Calculated properties

Task: estimate the r²SCAN result for LiMgVO4 (Imma) (no spin).
Answer: density 3.48 g/cc and cohesive energy (E_coh) 5.49 eV/atom

Q: What does r²SCAN give for AsGeTe (P3m1, trigonal)?
A: The density is 5.64 g/cc, the energy above the convex hull of competing phases is 77 meV/atom, the cohesive energy (E_coh) is 2.99 eV/atom and the N(EF) is 0.09 per eV per atom.

Task: estimate the r2SCAN+rVV10 result for IrLi2Pt (P-6m2, hexagonal).
Answer: density 12.57 g/cc, energy above the convex hull of competing phases 16 meV/atom, cohesive energy (E_coh) 4.63 eV/atom and N(EF) 0.50 per eV per atom

Task: estimate the r²SCAN result for Al3Ga3O13Sr4 (P-43n, cubic).
Answer: density 3.66 g/cc, energy above the convex hull of competing phases 60 meV/atom and cohesive energy (E_coh) 5.61 eV/atom